DFT results

Compound; Space group; Case; Method; Remark; Result
indium sodium selenide InNaSe; P4/mmm; -; DFT (r2SCAN); doubtful; density of states N(E) averaged over approximately EF ± 0.2 eV 0.328 states/eV per atom
ordered In₀.₂Al₀.₈Sb; R3m; in the unit cell of InGa₄Sb₅; DFT (PBE); -; computed minimum direct band gap 0.625 eV
indium gallium aluminum phosphide InGaAlP₃; Cm; (100) biaxial strain, ε∥ = +1.6%, ε⊥ = 0; rev-vdW-DF2; -; directional harmonic mean hole mass ⟨1/mh*⟩⁻¹ 0.221 m_0
B₅N₂As₃; Imm2; -; GFN1-xTB (tight binding); -; average volume per atom 10.0 Å3/atom
Zr₃CN; R3c; -; DFT (LDA); -; average volume per atom 14.4 Å3/atom
tin platinum sulfide SnPtS₄; -; nanosheet; GLLB-SC; -; CBM effective mass 0.54 m_0
RuGa; P4/mmm; at 3 GPa; DFT (PBEsol); -; computed electronic band gap 0.00 eV
AlIn₂PSb₂; Imm2; -; r²SCAN+rVV10; -; CBM effective mass 0.07 m_0
tin iron niobium oxide Sn₂FeNbO₆; Pmm2; -; PET-OMat-S (machine-learned potential); without LO-TO splitting; highest Γ-point phonon frequency 820 cm^-1
magnesium cadmium zinc sulfide MgCd₃Zn₂S₆; P3m1; -; PBE+D4; -; computed electronic band gap 1.37 eV
lithium lead phosphide LiPbP; P4₂/mmc; -; DFT (PBE); -; average volume per atom 26.7 Å3/atom
CdHfMoO6; P312; -; vdW-DF-C09; without LO-TO splitting; highest Γ-point phonon frequency 742 cm^-1
Cu-Al compound Cu₁₅Al₄; P4/mmm; +1.5% (001) biaxial strain; PET-OMat-S (machine-learned potential); -; average volume per atom 12.7 Å3/atom
HfGe₂SiO₈; Pm; -; DFT (r2SCAN); -; directional harmonic mean hole mass ⟨1/mh*⟩⁻¹ 1.537 m_0
titanium niobium nitride TiNb₂N₃; P3̄m1; -; DFT (PBE); -; average volume per atom 10.4 Å3/atom
cubic perovskite cesium cadmium fluoride; -; -0.8% (001) biaxial strain; DFT (PBEsol); -; average volume per atom 17.5 Å3/atom